Calculated properties

compound  space group  system  theory  remark  result
acetylacetone (enol) adsorbed on a free monolayer of MoS2, with one top S in 16 missing  -  0.72 intact molecules per nm²  ωB97M-V//r2SCAN+rVV10  not checked against measurements  adsorption energy (negative if bound) -0.66 eV
reaction Co(Me-amd)2* → Co(Me-amd)* + Me-amd* on Co/Si-terminated CoSi(100)  -  Me-amd: N,N'-dimethylacetamidinate  optB88-vdW//rev-vdW-DF2  this method puts whole depositions too far uphill  reaction energy (each species adsorbed separately) -0.17 eV
Sb(OH)3 → Sb(OH)2 + OH (gas phase)  -  -  PBE0-D3(BJ)//ωB97X-D3(BJ)  not checked against measurements  bond dissociation energy at 0 K 3.71 eV
aqueous cleavage of the Si-Si bond of Si(SiH3)(CH3)(OH)-SiH3 (a cluster model of silicon with carbon) by OH⁻  -  microsolvated by 3 extra waters, 1 mol/L etchant, direct reaction without forming an adduct, not the most favorable path found  r2SCAN-D4/SMD//B3LYP-D4  this method missed its lab check  Gibbs energy barrier at 25 °C (largest rise from the reactants or any minimum reached first) 67.4 kJ/mol
elementary step CH2CHCHCHCHCHCC* + * → CHCHCHCC* + CH2CHCH* on Cu(111)  -  -  r2SCAN+rVV10//rev-vdW-DF2  the same calculation in rev-vdW-DF2 missed its lab check  activation barrier from the adsorbed reactant 1.51 eV
amorphous Si2N2O surface bearing 1.7 NH2 groups, 3.4 OH groups and 3.4 NH groups per square nanometer  -  etch step (*NH)2(*O)SiF + HF(g) → (*NH)(*O)SiF2 + *NH2 (HF breaking the Si-N back bond), Si site with initial bond lengths Si–F 1.59 Å, Si–O 1.64 Å, Si–N 1.69 and 1.71 Å, 1.71 Å bond cleaved, 1.18 nm² cell  HSE06-D3(BJ)//r2SCAN+rVV10  not checked against measurements; its edge-sharing tetrahedra may be unusually reactive; one patch of a glass that a learned potential made; one site of one small amorphous model; the surface is metastable, as it has a lower form  reaction energy (from the separated reactants to the product) -1.12 eV
amorphous SiO2 with an OH coverage of 4.1 nm⁻²  -  etch step (*O)2Si(OH)2 + HF(g) → (*O)2SiF(OH) + H2O(g) (HF replacing OH, with a neighbouring group of the surface as the proton's relay), starting geometry around one Si atom: Si-O bonds of 1.60, 1.63, 1.64 and 1.64 Å, in a cell of 1.45 nm²  RPBE//r2SCAN+rVV10  not checked against measurements; a better way to the gas may need less; one patch of a glass that a learned potential made; one site of one small amorphous model; the surface is metastable, as it has a lower form  desorption energy of the gaseous product -0.41 eV
Ru (0001), bare  -  bis(cyclopentadienyl)ruthenium adsorbed on a full inhibitor layer of trimethoxy(propyl)silane (bound by Si(nPr)(OMe)3 → SiC6H15O3* + ½ H2; 1.9 per nm²), less one molecule per cell,, 1.57 nm² of surface per supercell  optB88-vdW//r2SCAN+rVV10  not checked against measurements; it binds more strongly between the inhibitors  molecular adsorption energy (negative if bound) -1.16 eV
aniline adsorbed on bare NiSi(010), in the setting Pnma, whose b is the shortest axis  -  coverage 0.89 per nm², intact  rev-vdW-DF2  may include a relaxation of the slab itself; the thin slab distorts; the surface is metastable, as it has a lower form  shortest bond from adsorbate C to surface Ni 2.12 Å
an isolated pair of neutral Na and Te atoms  -  lowest electronic state found, relative to the separate atoms  scalar-relativistic r2SCAN  not checked against measurements  interaction energy (1.3 Å apart) 27.98 eV; interaction energy (1.4 Å apart) 19.22 eV; interaction energy (1.5 Å apart) 13.30 eV; interaction energy (1.6 Å apart) 9.129 eV; interaction energy (1.8 Å apart) 3.867 eV; interaction energy (2 Å apart) 0.995 eV
chlorinated monoclinic HfO2(-111), with 9.2 Cl per nm²  -  reaction Hf* + NMe3(g) → Hf(NMe3)* at a top Hf atom (originally bonded to 4 O and 3 Cl), 1.31 nm² cell  HSE06-D3(BJ)//r2SCAN+rVV10  not checked against measurements; includes the strain of a crowded layer; may include a rearrangement of the surface  reaction energy of the ligand's uptake -1.21 eV
HfSiO4  I41/amd, No. 141  V_O-V_O, charge -1, spin 1/2, about C1 symmetry, nucleus: O with 1 Si at 1.62 Å and 2 Hf at 2.23 to 2.27 Å, 2.27 Å from the atom with the most spin  r2SCAN on HSE06 geometries  this charge is never the stable one  quadrupole coupling eQVzz/h of ¹⁷O 2.76 MHz; net spin on the atom (in its Voronoi cell) 0.023 electrons
4-layer stack of BN in Ab Ba Ac Ca stacking  -  sites labeled bottom to top, uppercase for anions and lowercase for cations  DFT-LDA  not checked against measurements  valence band maximum relative to the vacuum above -5.984 eV; conduction band minimum relative to the vacuum above -1.952 eV
amorphous In-Zn-O with In:Zn = 1:3  -  O atom (of those within 4 Å) whose 1s level changes most at an O vacancy holding one H (charge -1; with two electrons trapped on metals)  HSE06 on r2SCAN geometries  such values missed their lab check; a learned potential made the glass; most sites may ionize in a larger cell; some sites include a lasting rearrangement of the glass; most sites are probably less stable than at charge +1  size of the quadrupole coupling C_Q of ¹⁷O (mean over 9 sites) 3.33 MHz; size of the quadrupole coupling C_Q of ¹⁷O (lowest of 9 sites) 1.87 MHz; size of the quadrupole coupling C_Q of ¹⁷O (highest of 9 sites) 5.96 MHz; scatter (1σ) of the size of the quadrupole coupling C_Q of ¹⁷O (over 9 sites) 1.58 MHz
gas-phase reaction BiMe2Et → BiMe2 + Et  -  -  PBE0-D3(BJ)  not checked against measurements  bond dissociation enthalpy at 298 K 193.6 kJ/mol; reaction entropy at 298 K and 1 bar 177 J/(mol K)
free-standing α-Ga2O3 in the corundum structure (R-3c, (01-12) slab, thickness = 4 cation layers)  -  indices defined for lattice constants 5.0, 5.0, 13.4 Å, nothing adsorbed  r2SCAN+rVV10  not checked against measurements  mean bond length of O bound to 3 cations (at the surface) 1.93 Å; mean Bader charge of O bound to 3 cations (at the surface) -1.26 e; mean bond length of O bound to 4 cations (at the surface) 2.01 Å; mean Bader charge of O bound to 4 cations (at the surface) -1.29 e
amorphous In-Ga-Zn oxide (In:Ga:Zn = 5:1:3)  -  Zn atom (bonded to 4 O; to 5 O without the defect; 2.24 Å from the defect) at an O vacancy (charge 0; the missing O was bonded to 2 In and 1 Zn; nearest metals In at 1.4 Å, In at 2.1 Å, Zn at 2.2 Å, In at 3.2 Å and Zn at 3.3 Å)  LAK on r2SCAN geometries  such values missed their lab check; a learned potential made the glass  quadrupole coupling C_Q of ⁶⁷Zn -26.0 MHz
O vacancy with added N near the amorphous Al2O3/amorphous InGaZnO4 interface  -  0.2 angstroms inside the InGaZnO4 (amorphous) from interface 1  r2SCAN meta-GGA  one site in one model; a metastable level in HSE06; the glass itself may hold the carrier; the same calculation in HSE06 missed its lab check  transition level above valence band of amorphous InGaZnO4 (+1/0) 0.92 eV; transition level above valence band of amorphous InGaZnO4 (0/-1) 1.37 eV
the gas-phase dissociation WCl5(NHMe)⁺ → WCl4(NHMe) + Cl⁺  -  -  ωB97M-V//ωB97X-D3(BJ)  not checked against measurements; the ion is at best metastable  dissociation energy at 0 K 5.83 eV
a parallel bilayer of WSe2 in AbA AbA stacking  -  at -4% biaxial strain, sites lettered from the bottom, anions in capitals  DFT-LDA  not checked against measurements  energy relative to AbA BcB stacking 57.27 meV per unit cell; interlayer spacing between the facing atomic planes 3.823 Å
loss of Br⁻ from TiCl2Br on gas-phase electron attachment to leave neutral TiCl2  -  -  B2GP-PLYP-D3(BJ)//ωB97X-D3(BJ)  not checked against measurements  thermochemical threshold energy at 0 K 0.60 eV
reaction Mo(CH2CHCH2)Cp(CO)2(g) + 9 H2O2(g) → Mo(s) + 10 CO2(g) + 14 H2(g)  -  -  optB88-vdW//rev-vdW-DF2  this method missed its lab check, putting depositions too far uphill  electronic reaction energy -24.06 eV; reaction free energy with each gas at 1 bar (200 °C) -34.40 eV; reaction free energy with each gas at 1 bar (300 °C) -36.01 eV; reaction free energy with each gas at 1 bar (400 °C) -37.63 eV
bixbyite In2O3  Ia-3  F migration by the vacancy mechanism, path: the lowest for long-range travel, on O's site, paired with a vacancy of O, charge +3  DFT (PBEsol)  the pair may not be bound; a rival form or path lies close; not checked against measurements  lowest principal value of the saddle's elastic dipole less the ground state's orientation average (positive if it expands the crystal) -1.7 eV; middle principal value of the saddle's elastic dipole less the ground state's orientation average (positive if it expands the crystal) 4.6 eV; highest principal value of the saddle's elastic dipole less the ground state's orientation average (positive if it expands the crystal) 5.8 eV
Si at the Cu(111)/TaN(0001) coincidence interface with N-terminated WC-type TaN  -  0.66 nm² of interface per solute atom, surface cell ratio 4:3, relative rotation 30°, residual TaN strain -0.6% / -0.6%  RPBE  not checked against measurements; an idealized interface, with no sites tried inside the TaN  segregation energy from a substitutional site in bulk Cu (negative if bound) (most stable site) -0.48 eV
(2×1)-reconstructed Si(100) surface with each dimer atom capped by one Cl  -  Ru atom (bonded to 4 O) of intact adsorbed RuO4, coverage = 0.85/nm2  r2SCAN on r2SCAN+rVV10 geometries  at best metastable, as a reacted form is lower; a bond of the surface opens; less sure, as electrons probably drifted into a level that the hole pulls down  Bader charge of Ru (with the core hole, counting its charge) 1.48 e; adsorbate's gain of Bader electrons with the core hole (which overstates the charge transfer) 0.62
Si0.5Ge0.5(100)-2×1 with one Cl saturating the dangling bond of each dimer atom  -  etch step Cl2(g) → Cl (on the site's neighbour Ge and the site's own Ge) + Cl (on the site's own Ge), with the surface's Ge-Ge parted (the first reaction of Cl2 near the Ge-Si back bond of (*Ge)(*Si)GeCl2; once the site has reacted with 1 Cl2), at a site with one Ge that starts bonded to Cl at 2.18, Cl at 2.27, Si at 2.44 and Ge at 2.52 Å, 1.22 nm² cell  r2SCAN+rVV10  includes the strain of a crowded layer; one random arrangement of the alloy  zero-point correction to the activation barrier (from the adsorbed state) 0.00 eV; zero-point correction to the transition-state energy (relative to the separated reactants) 0.02 eV; zero-point correction to the adsorption energy before reaction 0.02 eV; zero-point correction to the reaction energy (from the separated reactants to the product) 0.04 eV
N2H4* + Br* → NH2NH* + HBr* on W(110)  -  -  harmonic transition-state theory on optB88-vdW//rev-vdW-DF2  the same calculation in rev-vdW-DF2 missed its lab check on barriers; a lower path, on which other bonds change too, may exist  log10 of the forward rate constant in s⁻¹ (200 °C, per site at unit coverages) -7.5; log10 of the forward rate constant in s⁻¹ (300 °C, per site at unit coverages) -3.7; log10 of the forward rate constant in s⁻¹ (400 °C, per site at unit coverages) -1.1; log10 of the backward rate constant in s⁻¹ (300 °C, per site at unit coverages) 4.4
gas-phase reaction Ta(CH2Ph)Cl4 → TaCl4 + CH2Ph  -  -  a collision-limit estimate on ωB97M-V//PBE0-D3(BJ)  not checked against measurements  log10 of an upper bound on the high-pressure rate constant in s⁻¹ (200 °C) -0.1; log10 of an upper bound on the high-pressure rate constant in s⁻¹ (300 °C) 3.4; log10 of an upper bound on the high-pressure rate constant in s⁻¹ (400 °C) 5.9
Ni2Si  Pnma  C migration by the interstitial mechanism, at the highest saddle for diffusion in three dimensions, C next to 3 Ni and 1 Si  r2SCAN meta-GGA  rough, from a coarse k-mesh  relaxation volume 10.7 Å³
hydrogen interstitial (H_i) in amorphous InGaZnO4  -  168-atom model no. 2  r2SCAN + transition-state theory  a learned potential made the glass; the activation energy is too high, to judge by measurements  log10 of the defect's diffusivity in cm²/s (charge +1, at 100 °C) -17.2; log10 of the defect's diffusivity in cm²/s (charge +1, at 200 °C) -13.9; log10 of the defect's diffusivity in cm²/s (charge +1, at 300 °C) -11.8; log10 of the defect's diffusivity in cm²/s (charge +1, at 400 °C) -10.4
CuAl  C2/m, No. 12  randomly placed Al vacancies, 12.0 defects per 100 lattice sites, i.e. 24% of the Al sublattice, static lattice, directionally averaged  r2SCAN + Kubo-Greenwood on PBEsol geometries  not checked against measurements; the lattice partly rebuilt itself on relaxing; a cell changed shape, which a film might not allow; not fully relaxed  residual resistivity 51.3 μΩ cm; residual resistivity per defect concentration 4.3 μΩ cm per % of sites
the gas-phase dissociation SF4Br⁻ → SF4⁻ + Br  -  -  ωB97M-V//ωB97X-D3(BJ)  not checked against measurements  dissociation energy at 0 K 2.53 eV